1. regular O atom (as a self-trapping site) near the interface of amorphous Al2O3 on amorphous InGa3Zn2O8, 1.9 Å into the amorphous Al2O3 from interface 2, at a site bonded to 2 Al, Fermi level at the VBM of amorphous InGa3Zn2O8: r²SCAN (remark: one site in one model; not checked against measurements) charge-state 0 formation energy measured from the as-built neutral site 0.00 eV
2. subsurface interstitial N under the Al/Ru-terminated RuAl(110) surface, 1.3 N atoms/nm², most stable site 2.15 to 4.3 Å deep: r2SCAN+rVV10 on rescaled rev-vdW-DF2 geometries (remark: the same calculation in rev-vdW-DF2 missed its lab check on pure metals; the slab may have a lower magnetic state) reaction energy ΔE for NH3(g) → absorbed N + 3/2 H2(g) (ΔE < 0 exothermic) 1.28 eV, ΔE vs. N(ads) 1.29 eV
3. AbA/BcB/CaC/AbA/BcB-stacked 5L WS2, bottom-up stacking notation, uppercase anions: optB86b-vdW (remark: not checked against measurements; this method probably binds layers somewhat too strongly) interlayer binding energy per interface 25.10 meV Å⁻²
4. amorphous In-Ga-Zn-O (In:Ga:Zn = 2:3:1), O atom (neighbours Ga at 1.87 Å (which has 4 O), Ga at 1.87 Å (4 O), Ga at 1.92 Å (4 O)), no defects, quench #8, broadening = 1 eV, energy calibrated to expt. ZnO peak: r2SCAN with half a core hole (remark: such values missed their lab check; a learned potential made the glass) rising-edge energy at 0.25 Mb in the O K-edge absorption spectrum 533.25 eV, absorption-weighted mean photon energy ⟨E⟩ at the O K edge from 528 to 548 eV 539.29 eV, 1st peak energy in O K-XANES (of 3 peaks) 536.5 eV, energy of the 2nd of 3 peaks in the O K-edge XANES 539.9 eV, O K-edge XANES peak position (peak 3 of 3) 542.2 eV
5. wurtzite GaN (P63mc), pair made of a missing nitrogen atom and zinc replacing gallium (v_N–Zn_Ga), spin-polarized, total moment 0 μB at charge state +2 and 1 μB at charge state +1: HSE06 (remark: one charge is never the lowest (negative U); such values missed their lab check) E_rel (q = +2, from the q = +1 geometry) 0.89 eV, Huang–Rhys factor S for relaxation in charge state +2 from the geometry of charge state +1 39, 1D effective phonon energy ħΩ, charge +2, +2/+1 CCD 20 meV, E_rel (q = +1, from the q = +2 geometry) 0.98 eV, Huang–Rhys factor S for relaxation in charge state +1 from the geometry of charge state +2 40, 1D effective phonon energy ħΩ, charge +1, +2/+1 CCD 22 meV
6. aq. H2SO5 oxidation of SiH(GeH3)(OH)-GeH3 (Si-Ge bond, SiGe cluster model), microsolvated by 3 additional waters, 1 M etchant with its components preassociated, oxidation via a stepwise route: PBE0-D3(BJ)/SMD//B3LYP-D4 (remark: this method missed its lab check) G_rel of the reactant complex (RC) at 25 °C, with the infinitely separated reactants set to zero 10.7 kJ/mol, first transition-state free energy with respect to infinitely separated reactants (silicon–oxygen bond formation and hydrogen transfer, 25 °C) 64.8 kJ/mol, Gibbs free energy of the first intermediate (adduct) relative to the separated reactants at 25 °C 56.0 kJ/mol, free energy of the hydrogen-transfer transition state TS2 with respect to the isolated reactants at 25 °C 57.2 kJ/mol, G(INT2, adduct) − G(separated reactants) at 25 °C 46.9 kJ/mol, Gibbs energy of the third transition state relative to the separated reactants (Si-O forms, Ge-O forms, Si-Ge breaks, O-O breaks and H transfer, 25 °C) 78.2 kJ/mol
7. a-HfO2 on a-InGaZnO4, O atom (bonded to 1 Ga at 1.84 Å and 2 In at 2.11 to 2.26 Å; 1.5 Å from the defect's centre; 5.0 Å into the amorphous InGaZnO4 from the interface) at interstitial H (charge +1; 4.0 Å into the amorphous InGaZnO4 from the interface) in a stack: HSE06 ΔSCF (remark: atoms' shifts narrowly missed their lab check; one small model of the interface) O 1s core-level shift relative to the same atom in the defect-free structure 0.60 eV
8. polar orthorhombic (Pca21) Hf0.25Zr0.75O2 with Mg on 3.12% of the cation sites and compensating vacancies on 1.56% of the O sites, stress-free, one quasi-random Zr24Hf7MgO63 cell: HSE06 on r2SCAN+rVV10 geometries (remark: not checked against measurements) computed bandgap energy (counting any defect levels) 5.16 eV
9. freestanding ZrO2 membrane with (-111) faces and 6 cation layers, derived from the monoclinic P21/c polymorph, unpassivated, 1 Sn on Zr sites per 44 Å² surface cell, dopants in the top cation layer: PBEsol on r2SCAN+rVV10 geometries (remark: the same calculation in r2SCAN+rVV10 missed its lab check) segregation energy from the film's middle (negative if favorable) -0.347 eV per Sn
10. amorphous HfO2 with 6.7 OH/nm², reaction O-H* + Ta(NtBu)(NEt2)3 → O-Ta(NtBu)(NEt2)2* + HNEt2 (first ligand exchange), A = 1.19 nm² per surface cell: r2SCAN+rVV10 (remark: this method missed its lab check on barriers; a barrierless path may exist; crowded by its periodic images; one patch of a glass that a learned potential made; other bonds change too) activation energy of the reverse reaction starting from the adsorbed products 0.81 eV
11. rhombohedral YOF (R-3m), rhodium replacing yttrium (Rh_Y): HSE06 300 K emission peak width (FWHM) for capture of a VBM hole by the -2 charge state 0.71 eV
12. gaseous Sn(SiH3), name: (silyl)tin: binary-encounter-Bethe (BEB) theory on G0W0 levels//ωB97X-D3(BJ) (remark: not checked against measurements) total cross section for ionization by electron impact at 50 eV 10.5 Å², total cross section for ionization by electron impact at 70 eV 10.0 Å², total cross section for ionization by electron impact at 100 eV 8.90 Å², total cross section for ionization by electron impact at 200 eV 6.23 Å², total cross section for ionization by electron impact at 500 eV 3.32 Å², total cross section for ionization by electron impact at 1000 eV 1.93 Å²
13. zinc-blende SiGe (F-43m), Ga on Si's site next to a vacancy of Si, an ordered alloy, charge 0, spin 1/2, about C1 symmetry, nucleus: Si with 4 Ge at 2.39 to 2.41 Å, 2.4 Å from the atom with the most spin: DD-PBE0 on HSE06 geometries (remark: the isotropic part lacks core polarization) Fermi-contact hyperfine coupling a for silicon-29 -8.73 MHz, A_dip(²⁹Si) (A∥ = A_iso + 2A_dip) -4.21 MHz
14. rhombohedral AlLaO3 (R-3c), pair made of fluorine replacing oxygen and calcium replacing lanthanum (F_O–Ca_La), lowest formation energy configuration for each q: DD-r2SCAN (remark: not checked against measurements) (0/+) donor level above the valence band 0.54 eV
15. monoclinic ZrO2 (P21/c), Te on O's site, charge +1, spin 1/2, on the O site with 3 Zr at a mean 2.09 Å, about C1 symmetry, nucleus: O with 4 Zr at 2.18 to 2.30 Å and 1 O at 2.51 Å, 2.88 Å from the atom with the most spin: HSE06 (remark: this charge is never the stable one; the sign means little, as η is near 1) electric quadrupole interaction constant eQV_zz/h of O-17 -0.68 MHz, η_EFG 0.91
16. the reactant complex of the gas-phase ligand exchange NbBr5 + SiH(CH3)3 → NbHBr4 + SiBr(CH3)3, singlet: r2SCAN-D4//ωB97X-D3(BJ) (remark: not checked against measurements) H(298 K) − ΣH(free reactants, 298 K) -42.6 kJ/mol